Mg2Zr2Zn in I4/mmm by HSE → electronic DOS in a window of about ±0.4 eV centered on the Fermi energy 0.568 states/eV per atom, polycrystalline shear modulus in the Voigt-Reuss-Hill approximation 27.70 GPa, E$_{Hill}$ 73.34 GPa, elastic stiffness c11 92.37 GPa, elastic stiffness c12 72.45 GPa, elastic stiffness c13 52.73 GPa
Sr2BiNbO6 in R3, neutral O vacancy (4-fold site), 30-atom cell by r²SCAN → onset energy of strong light absorption (abs. coeff. 10/μm) 3.382 eV, R at 589 nm 18.62 %, refractive index at 589 nm 2.468, k (589 nm) 0.322, refractive index at 193 nm 1.939, k (193 nm) 1.174
SnCu$_3$ in P6$_3$/mmc, hexagonal, In at the Cu position (InCu), 1 of 18 replaced by LDA → electronic DOS in a window of about ±0.4 eV centered on the Fermi energy 0.249 states/eV per atom
Zr$_4$CN in I4$_1$md, tetragonal, (110)-oriented surface, d$_{slab}$ = 5.4 Å by r²SCAN → electron work function 3.12 eV
SrAu10Zn2 in P-1, neutral Au vacancy (14-fold site), 26-atom cell by GGA-PBEsol → electronic DOS in a window of about ±0.4 eV centered on the Fermi energy 0.288 states/eV per atom
NbTa$_{10}$, (001) slab, around 7 Å thick, {510} surface in the parent cubic setting, substitutional W on the outermost Ta sites by r²SCAN → electronic DOS in a window of about ±0.2 eV centered on the Fermi energy 0.941 states/eV per atom
PtLa$_6$Se$_5$ in C2/m, monoclinic, (010)-oriented surface, d$_{slab}$ = 19.1 Å by r²SCAN → ⟨d$_{NN}$⟩ 2.982 Å, geometric slab thickness excluding atomic radii 17.44 Å, smallest interatomic separation 2.847 Å
ordered CoGa$_{0.75}$Al$_{0.25}$ in P4/mmm, tetragonal, (110)-oriented surface, d$_{slab}$ = 4.0 Å by LDA → magnetic moment 0.27 μB/atom
CaZn3Ga in I4mm, Li substituting for Ga, 1 in 5 by HSE (remark: doubtful: it includes the strain energy of another functional's geometry) → substitution energy E$_{sub}$ 0.88 eV
ordered Mg$_{0.875}$Zn$_{0.125}$Se$_{0.125}$Te$_{0.875}$ in Pmm2, orthorhombic by optPBE-vdW → atomic volume 32.9 Å³ per atom
Zn$_3$Se$_2$Te in I-4m2, tetragonal, (100)-oriented surface, d$_{slab}$ = 8.2 Å by MACE-MPA-0 (machine-learned potential) → surface energy σ 0.24 J/m^2
HfSSe in C2/m, sheet, 2 layers by HISS → calculated smallest valence-to-conduction band gap at the same k-point 1.887 eV, hole effective mass (harmonic mean over directions) 0.220 m_e
ordered W$_{0.125}$Mo$_{0.875}$ in P4/mmm, tetragonal by mBEEF → electronic DOS in a window of about ±0.4 eV centered on the Fermi energy 0.615 states/eV per atom
Re$_6$Cs$_4$Se$_{13}$ in C2/c, monoclinic by HSE (remark: doubtful: it includes the strain energy of another functional's geometry) → ΔH$_f$ -0.78 eV/atom
bcc iron, substitutional Ta atom (TaFe), 1 of 32 replaced by LDA → electronic DOS in a window of about ±0.4 eV centered on the Fermi energy 0.961 states/eV per atom, spin polarization near the Fermi level 23.09 %, total spin magnetic moment of the cell 66.91 μ_B, largest single-site spin moment (m$_{max}$) 2.348 μ_B
Mn2AlB2 in P4/mbm, Re substituting for Mn, 1 in 12 by r²SCAN → electronic DOS in a window of about ±0.4 eV centered on the Fermi energy 0.360 states/eV per atom, spin polarization near the Fermi level 53.87 %, total spin magnetic moment of the cell 5.905 μ_B, largest single-site spin moment (m$_{max}$) 1.120 μ_B
GeAs$_2$Te$_4$ in R-3m, rhombohedral by HSE → calculated largest eigenvalue gap in the neighborhood of the Fermi level 0.466 eV, calculated HOMO-LUMO gap 0.466 eV
CoZrGe in P4/nmm, tetragonal, (100)-oriented surface, d$_{slab}$ = 13.3 Å by r2SCAN+rVV10 → electron work function 3.92 eV
La$_7$Mg in Fm-3m, cubic, neutral La-site vacancy (VLa) (next to 12 La), 32-atom supercell, Mg-rich conditions by GGA-PBEsol → ΔE$_f$ 1.79 eV
ordered Ta$_{0.6}$Nb$_{0.4}$W in P2/m, monoclinic by vdW-DF-C09 (remark: doubtful) → electronic DOS in a window of about ±0.2 eV centered on the Fermi energy 0.651 states/eV per atom
Ti6C5O in C2/m, (010) surface, 13.6 Å film by r²SCAN → surface energy σ 4.21 J/m^2
VY$_2$PO$_8$ in I-4m2, tetragonal, N at the O position ($\mathrm{N_{O}}$) (next to 1 P), 1 of 24 replaced by r²SCAN → substitution energy E$_{sub}$ 5.17 eV
CoFe$_4$Mn in P3m1, trigonal by GGA-PBEsol → ΔH$_f$ -0.02 eV/atom
PtTa$_8$ in Fmmm, orthorhombic by r²SCAN → atomic volume 17.6 Å³ per atom
strontium orthogermanate in Fddd, orthorhombic, (010)-oriented surface, d$_{slab}$ = 10.4 Å by r2SCAN+D3(BJ)-ATM → calculated band gap E$_g$ 3.29 eV
melilite-type Y$_2$Be$_2$SiO$_7$ by HSE → ΔH$_f$ -3.32 eV/atom
ordered Cd$_{0.2}$Zn$_{0.8}$Se$_{0.4}$Te$_{0.6}$ in R3m, rhombohedral, (11-20)-oriented surface, d$_{slab}$ = 6.3 Å by GGA-PBEsol → calculated band gap E$_g$ 1.68 eV
MnTiSb in P4/nmm, tetragonal, (001)-oriented surface, d$_{slab}$ = 6.0 Å by r²SCAN → electron work function 3.59 eV
Al$_4$GaIr in I4$_1$/amd, tetragonal by HSE → calculated band gap E$_g$ 0.00 eV
WCa$_2$O$_5$ in C2, monoclinic, (001)-oriented surface, d$_{slab}$ = 21.5 Å by LDA → calculated band gap E$_g$ 3.46 eV
VTi$_3$C$_3$ in Cmcm, orthorhombic, (001)-oriented surface, d$_{slab}$ = 10.8 Å by GGA-PBEsol → surface energy σ 1.93 J/m^2
YScAl4 in F-43m by GGA-PBEsol → electronic DOS in a window of about ±0.4 eV centered on the Fermi energy 0.563 states/eV per atom